DFT results

* Cs1 Na1 Te1 (P4/nmm), (100) facet, 13.1 Å film: r2SCAN+D4 (remark: doubtful: it includes the strain energy of another functional's geometry) surface energy 0.33 J/m²
* Ba1 Ga1 Ni1 Pd1 (R3m), (112̄0) facet, 4.3 Å film: DFT-LDA (remark: doubtful: it includes the strain energy of another functional's geometry) surface energy 1.27 J/m²
* Co1 Ta1 (P6₃/mmc), (101̄0) facet, 12.9 Å film: PET-OMat-S (machine-learned potential) surface energy 2.61 J/m²
* Au2 Cu4 Pt3 (C2/m), (100) facet, 8.0 Å film: DFT-LDA (remark: doubtful: it includes the strain energy of another functional's geometry) surface energy 2.12 J/m²
* ordered PbS₀.₅Te₀.₅ (R3m), (112̄0) facet, 8.5 Å film: MS0 (remark: doubtful: it includes the strain energy of another functional's geometry) surface energy 0.26 J/m²
* orthorhombic bismuth manganese trioxide, (100) facet, 11.2 Å film: DFT (PBEsol) surface energy 0.72 J/m²
* C3 Nb2 Ta1 Ti1 (R3m), (112̄0) facet, 7.8 Å film: PET-OMat-S (machine-learned potential) surface energy 3.02 J/m²
* Ag3 Au3 Ga1 (P6₃/m), (101̄1) facet, 7.6 Å film: DFT (PBEsol) surface energy 1.23 J/m²